At the HSE06+D3 level, trigonal MoCl$_6$ (No. 162) (pressure: 1.5 GPa) shows a change in volume of -12.45 %.
According to PBEsol, monoclinic CaMnSe$_2$O$_8$ (No. 12) (in the unit cell of CaMnS$_2$O$_8$) has a lowest optical phonon at the zone centre (negative if imaginary) of -86.11 cm⁻¹.
At the PET-OMat-S (machine-learned potential) level, tetragonal Ta$_2$RuNi (No. 123) shows a volume of 15.2 Å³ per atom.
According to optB86b-vdW, PtS (P42/mmc) (-2.4% biaxial strain in the (110) plane, other dimensions held) has an energy relative to the unstrained cell of 25.53 meV/atom and a mean in-plane stress, positive in tension of -9.505 GPa.
At the HSE06 level, 2H-AuAlO$_2$ (No. 194) shows a calculated smallest direct gap of 2.658 eV.
At the LAK level, chalcopyrite AgInSe2 (I-42d) (+1% biaxial strain in the (110) plane) shows a calculated smallest direct gap of 0.761 eV. As measured, unstrained AgInSe2 (chalcopyrite, I-42d) has a band gap of 1.24 eV (direct).
According to MACE-MPA-0 (machine-learned potential), orthorhombic TaSiC$_2$ (No. 31) has a volume of 12.2 Å³ per atom.
At the r2SCAN+SOC level, monoclinic Mo$_3$WO$_{12}$ (No. 8) ((001) plane strained biaxially by +2.4%) shows a volume of 14.2 Å³ per atom.
According to r2SCAN, rhombohedral ScGa$_2$Al$_2$N$_5$ (No. 160) ((0001) plane strained biaxially by -1%) has an energy relative to the unstrained cell of 3.116 meV/atom and a mean in-plane stress, positive in tension of -4.382 GPa.
At the r2SCAN level, WPt3 (I4/mmm) shows an energy of formation of -0.25 eV per atom.
At the AM05 level, rhombohedral Ba$_2$AgCu (No. 160) shows an energy of formation of -0.01 eV per atom.
At the r2SCAN+D3(BJ) level, tetragonal AcAgOSe (No. 129) (+1.5% equibiaxial strain in (110), other strain components zero) (remark: without LO-TO splitting) shows a top optical phonon of 422 cm⁻¹.